First-principles data

Task: estimate the DFT (PBE) result for rhombohedral RuPdSi4 (R-3m) ((0001) biaxial strain, ε = +0.5%).
Answer: electronic DOS in a window of about ±0.4 eV centered on the Fermi energy 0.355 states/eV per atom, E_strain 0.368 meV atom⁻¹ and average in-plane stress (tensile positive) 0.767 GPa

Q: What does DFT (PBE) give for orthorhombic CoWP (Pnma) (+5.4% [001]/[100] shear strain) (remark: doubtful: the average over energy may be far from the value at the Fermi level itself, and can even change the other way)?
A: The electronic DOS in a window of about ±0.4 eV centered on the Fermi energy is 0.615 states/eV per atom.

Q: What does DFT (r2SCAN) give for WNbO4 (Pmmm) (remark: doubtful: the average over energy may be far from the value at the Fermi level itself, and can even change the other way)?
A: The electronic DOS in a window of about ±0.4 eV centered on the Fermi energy is 0.433 states/eV per atom.

Task: estimate the DFT (PBEsol) result for orthorhombic PbGe3Se8 (Cmmm).
Answer: electronic DOS in a window of about ±0.4 eV centered on the Fermi energy 0.644 states/eV per atom

Task: estimate the DFT (PBE) result for Ta3AlC2 (P63/mmc) (-2.25% biaxial strain in the (0001) plane).
Answer: electronic DOS in a window of about ±0.4 eV centered on the Fermi energy 0.154 states/eV per atom, E_strain 22.14 meV atom⁻¹ and average in-plane stress (tensile positive) -12.27 GPa

Q: What does DFT (PBEsol) give for tetragonal V3PdHg8 (P4/mmm) (constrained to the V3PdZn8 lattice) (remark: doubtful: the average over energy may be far from the value at the Fermi level itself, and can even change the other way)?
A: The electronic DOS in a window of about ±0.4 eV centered on the Fermi energy is 0.720 states/eV per atom.

Q: What does DFT (PBE) give for orthorhombic Co3NiSi8 (Pmmm) (+1% uniaxial deformation along [001])?
A: The electronic DOS in a window of about ±0.4 eV centered on the Fermi energy is 0.276 states/eV per atom, the E_strain is 0.868 meV atom⁻¹ and the uniaxial normal stress (compression negative) is 1.782 GPa.

Task: estimate the LAK result for orthorhombic LaBi2 (Cmce) (constrained to the YBi2 lattice).
Answer: electronic DOS in a window of about ±0.4 eV centered on the Fermi energy 0.372 states/eV per atom

Q: What does WC give for cubic lithium (Im-3m)?
A: The electronic DOS in a window of about ±0.4 eV centered on the Fermi energy is 0.470 states/eV per atom.

Task: estimate the DFT (LDA) result for orthorhombic ordered Hf0.5Ti0.5NbO4 (Cmm2) ((010) biaxial strain, ε = +1.5%) (remark: doubtful: the average over energy may be far from the value at the Fermi level itself, and can even change the other way).
Answer: electronic DOS in a window of about ±0.4 eV centered on the Fermi energy 0.561 states/eV per atom

Task: estimate the DFT (r2SCAN) result for monoclinic Hf2ZrC3 (P21/m).
Answer: electronic DOS in a window of about ±0.4 eV centered on the Fermi energy 0.125 states/eV per atom and configurational energy (P2/m ordering taken as zero) -0.929 meV atom⁻¹

Task: estimate the DFT (PBEsol) result for IrCoNiPdSi8 (R3m).
Answer: electronic DOS in a window of about ±0.4 eV centered on the Fermi energy 0.233 states/eV per atom